DFT results

compound & space group & functional & result \\
\hline
Sc2VMo2C5 & P6_3/mmc, no. 194 & DFT-r2SCAN & formation energy from the elements -0.43 eV per atom \\
Mg2SnVO6 & P1, no. 1 & r2SCAN+U & formation energy from the elements -2.54 eV per atom \\
K4LiAl5Te10 & I-4 & HSEsol & magnetization M 0.00 μB per atom \\
KCdCl3 (potassium cadmium trichloride) & R-3m, no. 166 & vdW-DF3-opt2 & average volume per atom 29.9 Å³/atom \\
Ba3(AsO4)2 (barium orthoarsenate) & R-3m, no. 166 & DD-r2SCANH with spin-orbit coupling & theoretical bandgap 7.99 eV \\
Ta2NiB2 & Immm, no. 71 & DFT-r2SCAN & modulus of rigidity (G) 202.6 GPa; modulus of elasticity 493 GPa \\
CuMn2Ge2O6(OH)4 & P2_1/c, no. 14 & DFT-r2SCAN & theoretical density 4.78 g/cm³; atomisation energy per atom 4.43 eV per atom \\
Sr2Mn5Sb4F2 & P-4m2, no. 115 & DFT-r2SCAN & energy gain of the lowest magnetic state found (collinear or noncollinear) over the trial's own order 4.3 meV per magnetic atom; stabilisation energy of non-collinear magnetic order at fixed crystal structure 4.0 meV per magnetic atom; angle between the closest noncollinear magnetic moments 167 degrees; noncollinear stabilization energy relative to the most stable collinear configuration 4.3 meV per magnetic atom; E(lowest coplanar or collinear) − E(noncoplanar) 0.0 meV per magnetic atom; EFM − E_min (minimum over collinear and non-collinear orders) 308 meV per magnetic atom \\
Hf2Ru6B & Fm-3m & DFT-r2SCAN & theoretical bandgap 0.00 eV \\
KBeF3 & P212121 & DFT-PBE & magnetization M 0.00 μB per atom \\
FeCrRh2O6 & R3 & r2SCAN+U & formation energy from the elements -1.50 eV per atom \\
LuHBr & R-3m, no. 166 & r2SCAN+rVV10 & average volume per atom 18.6 Å³/atom \\